Crystal & Space group & Case & Method & Result \\
\hline
hexagonal Ta$_{9}$Co$_{2}$S$_{6}$ & P$\bar{6}$2m, #189 & Fe$_{Co}$ center, 1 out of 4 & r2SCAN meta-GGA & unit-cell parameter a 10.24 angstrom; length of lattice vector c 3.333 angstrom; average nearest-neighbor distance at the 6-coordinate dopant site 2.460 angstrom; ΔV/V (per-atom volumes) 0.125 % \\
V5Se8 & C2/m & - & DFT (PBEsol) & unit-cell parameter a 11.67 angstrom; lattice parameter b 6.864 angstrom; length of lattice vector c 8.153 angstrom \\
monoclinic TiAu$_{4}$ & C2/m, #12 & Sn$_{Au}$ center, 1 out of 24 & r2SCAN meta-GGA & unit-cell parameter a 9.197 angstrom; lattice parameter b 4.087 angstrom; length of lattice vector c 6.464 angstrom; average nearest-neighbor distance at the 12-coordinate dopant site 2.931 angstrom; ΔV/V (per-atom volumes) 1.226 % \\
trigonal HfPd$_{2}$Te$_{6}$ & P$\bar{3}$m1, #164 & - & r2SCAN+D3(BJ) & unit-cell parameter a 4.015 angstrom; length of lattice vector c 17.38 angstrom \\